Calculated properties

excess Ca atom in non-crystalline HfO2, charge: +2, configurational average over supercells; DD-PBE0 on r2SCAN geometries (remark: not checked against measurements; a learned potential made the glass; a lower path may be missing); activation barrier for moving 10 Å from the ground-state site: 4.01 eV
excess W atom dissolved in methylated organosilicate (SiCOH), one –CH3 per Si, charge: 0, configurational average over supercells; DD-PBE0 on r2SCAN geometries (remark: not checked against measurements; the glass is a bond-switching model; a saddle is unconfirmed; a lower path may be missing; an electronic state is unsure); activation barrier for moving 10 Å from the ground-state site: 4.79 eV
an extra Rh atom in amorphous Al2SiO5, charge 0, mean over cells; DD-PBE0 on r2SCAN geometries (remark: not checked against measurements; a learned potential made the glass); activation barrier for moving 10 Å from the ground-state site: 1.97 eV
one excess Ca atom in hydrogenated a-Si with 10% H, charge: +2, configurational average over supercells; DD-PBE0 on r2SCAN geometries (remark: not checked against measurements; a learned potential made the glass; a saddle is unconfirmed; a lower path may be missing); activation barrier for moving 10 Å from the ground-state site: 2.11 eV